Calculated properties

rev-vdW-DF2 run on Ni(CH3CH(CH3)NCHCNCH(CH3)CH3)(ads) on NiSi2(111) with outermost Si layer finished: shortest adsorbate-to-substrate Ni–Si bond distance = 2.28 Å, d_min(Ni_ads-Ni_surf) = 2.61 Å, shortest adsorbate-to-substrate N–Si bond distance = 1.88 Å, shortest adsorbate-to-substrate C–Si bond distance = 1.91 Å, longest carbon-carbon bond length in the adsorbate = 1.53 Å, longest intra-adsorbate C-N bond length = 1.49 Å
rev-vdW-DF2 run on Ni(NO)(ads) on NiSi(111) with Ni/Si termination (remark: some starts fell apart, so it may be short-lived) finished: shortest adsorbate-to-substrate Ni–Si bond distance = 2.28 Å, d_min(Ni_ads-Ni_surf) = 2.55 Å, intra-adsorbate Ni–N bond length = 1.68 Å, intra-adsorbate N–O bond length = 1.17 Å